First-principles data

Ba₂PCl(101̄4) (R3̄m) covered by Ni₂Si(100) (Pnma) was studied in r²SCAN+rVV10 with HSE06 band edges (remark: this method failed a lab check: a barrier's change between two metals on one substrate), where its ΦBn equals 0.56 eV and its ΦBp equals 1.25 eV.